monoclinic ordered Ge0.125Si0.875 (space group #8), (001) biaxial strain, ε = -2.4% by HSE06 hybrid DFT → mean atomic volume 19.7 Å³ per atom
rhombohedral Ga2In5Sb5As2 (space group #160), at 3 GPa by r2SCAN meta-GGA → mean atomic volume 29.9 Å³ per atom
monoclinic NbBiBa2O6 (space group #12), uniaxially strained by +0.8% along [001] by r2SCAN meta-GGA → a-axis length 10.48 Å, b lattice parameter 6.023 Å, unit-cell edge length c 6.160 Å, theoretical density 7.063 g/cm³, average nearest-neighbor distance ⟨d_NN⟩ 2.176 Å, minimum first-shell distance around Ba 2.712 Å
PtNi2Si4 (space group R-3m), at 6 GPa by MACE-MPA-0 (machine-learned potential) (remark: without LO-TO splitting) → top zone-centre optical mode 375 cm^-1
orthorhombic Ti3GeO8 (space group #47) by BEEF-vdW → calculated E_g (direct) 1.365 eV
cubic Li7Ni (space group #225) by r2SCAN meta-GGA → mean atomic volume 16.3 Å³ per atom
tetragonal ordered Zn0.2Cd0.8Se (space group #82) by HSEsol → calculated energy band gap 1.46 eV
rhombohedral ZnMg3Se2Te2 (space group #160) by LDA+U → mean atomic volume 27.4 Å³ per atom
cubic Sc6SiGeC2 (space group #225), (001) biaxial strain, ε = -1.6% by r2SCAN meta-GGA → mean atomic volume 16.9 Å³ per atom
tetragonal Pt4Ni3Al (space group #139) by LAK (remark: doubtful: it includes the strain energy of another functional's geometry) → E_form -0.43 eV atom⁻¹
rhombohedral Si5CGe4 (space group #160), uniaxially strained by -2% along [0001] by DFT (PBEsol) → minimum optical phonon frequency ω_min at the Γ point (imaginary modes negative) 57.91 cm^-1
monoclinic Ge5SSeTe3 (space group #8), (001) biaxial strain, ε = +2% by r²SCAN-L → mean atomic volume 27.1 Å³ per atom
tetragonal CuAsO4 (space group #82) by PET-MAD-S 1.6 (machine-learned potential) → modulus of rigidity (Hill average) 29.77 GPa, E_Hill 72.92 GPa, C11 148.9 GPa, C12 -31.56 GPa, C13 33.23 GPa, C33 47.19 GPa
rhombohedral CaGeIn4S8 (space group #160) by DFT (PBEsol) → E_form -0.72 eV atom⁻¹
rhombohedral ScNa2O6I (space group #148) by DFT (PBEsol) → E_form -1.79 eV atom⁻¹
GaBiS3 (space group P21/m) by HSE06 hybrid DFT → mean atomic volume 24.3 Å³ per atom
orthorhombic Bi4YLa3 (space group #65) by r2SCAN meta-GGA → density of states within about 0.2 eV of the Fermi energy 0.088 states/eV per atom
tetragonal YOBr (yttrium oxybromide) (space group #129) by r2SCAN meta-GGA → calculated energy band gap 5.09 eV
CaY2O4 (space group Fd-3m) by r2SCAN meta-GGA → mean electronic dielectric constant ε_∞ 3.474, direction-averaged n(0) 1.864, birefringence n_∥ − n_⊥ relative to the optic axis 0.000
tetragonal Mn2Sr2OSe2F2 (space group #139) by HSE06 hybrid DFT → E_form -2.52 eV atom⁻¹
GaAl2N3 (space group Imm2) by DFT (PBEsol) → low-frequency dielectric constant 9.1
cubic ZnBa2SeO6 (space group #225), (001) biaxial strain, ε = -1.2% by B1WC → mean atomic volume 12.2 Å³ per atom
orthorhombic HgAg2SiTe4 (space group #31) by r2SCAN meta-GGA → mean atomic volume 31.6 Å³ per atom
tetragonal ordered Mg0.5Cd0.5S (space group #122) by MACE-MPA-0 (machine-learned potential) → mean atomic volume 24.6 Å³ per atom